Computed values

W (Im-3m), periodically ordered alloy containing 1 Nb_W per 16 W lattice sites, uncharged W15Nb ordered cell, symmetry Pm-3m, pulled along [100] under uniaxial stress | r²SCAN | transverse strain perpendicular to the loading direction and to [010] at 15% tensile strain: -4.3 % | transverse strain perpendicular to the loading direction and to [010] at 17.5% tensile strain: -5.1 % | transverse strain perpendicular to the loading direction and to [010] at 18.8% tensile strain: -5.6 % | transverse strain perpendicular to the loading direction and to [010] at 20% tensile strain: -6.0 %